Simulation summary

Calculations on ErCsS2 in R-3m with hybrid DFT (HSE06) (remark: 4f levels left out) yield a calculated minimum vertical gap between the valence and conduction bands of 3.71 eV and a calculated band gap with SOC of 2.98 eV.
Calculations on Ba9Sc2Hf6O23F2 in I4/mmm with DFT (r2SCAN) yield a volume per atom of 15 Å^3/atom.
With DFT (r2SCAN), we obtain for the (101) surface of Fe4Co in I4/mmm a work function Φ of 3.9 eV.
Calculations on Ba5P3 in Pnma with r2SCAN+rVV10 yield a shear modulus G of 16 GPa and a modulus of elasticity in tension of 41 GPa.
With DFT (r2SCAN), we obtain for the (001) surface of NiCu10ZnGe4 in P21/m (no spin) a work function Φ of 4.4 eV.
With DFT (r2SCAN), we obtain for MoSc22LuSe24S24 in P1 a calculated energy gap of 1.1 eV.
Calculations on OsVHf in Imma with DFT (r2SCAN) yield a net magnetic moment μ of 0.0 μ_B/atom.
With DFT (r2SCAN), we obtain for ZnBeC2N4 in I212121 a bulk modulus of 96 GPa.
With DFT (r2SCAN), we obtain for the (103) face of Pt2Ir3Nb3 in P42/n a surface energy γ of 2.6 J m-2.
Calculations on Sn2MgCa2Li2Te6 in R3m with a fit to the RPA's screening (on r2SCAN's bands) yield a screening parameter of 1.13 Å⁻¹.
With r2SCAN+rVV10, we obtain for the (10-11) surface of LaTeF in P63/mmc a surface energy γ of 0.8 J m-2.
With DFT (r2SCAN), we obtain for GaSc7N7 in P4/nmm a density ρ of 4.38 g cm⁻³, an energy relative to competing phases of 61 meV/atom, a cohesive energy (E_coh) of 6.28 eV/atom and a density of states at the Fermi energy of 0.08 per eV per atom.